First-principles data

(001)-oriented monoclinic HfO2 after surface hydroxylation (7.6 × 10¹⁴ OH/cm² in bridging sites), surface Hf atom (bonded to 6 O, and to F of the adsorbate; 1.2 Å below the adsorbate-free surface's top heavy atom) beside intact adsorbed SiF4, coverage 0.95 per nm² by r²SCAN on r²SCAN+rVV10 geometries -> Bader charge on Hf in the ground state 2.68 e, QTAIM charge of Hf in the presence of the core hole, including the hole's charge 2.84 e